Calculated properties

Task: estimate the HSE06 result for Mg2SeS in P-4m2.
Answer: calculated Eg 3.86 eV

Task: estimate the r2SCAN result for Nb3Se4 in P6_3/m.
Answer: bulk modulus B 77 GPa

Q: What does r2SCAN give for ZrTl2Se3 in P2_1/m?
A: The total magnetic moment per atom is 0.00 μB/atom.

Q: What does r2SCAN give for rubidium cobalt fluoride (RbCoF3) in P6_3/mmc?
A: The ρ is 4.61 g/cm³, the signed distance to the hull of all other phases (positive above) is 12 meV/atom and the cohesive energy of the solid is 4.22 eV per atom.
Measurements on RbCoF3 (perovskite, Pm-3m) find a density of 4.76 g/cm³.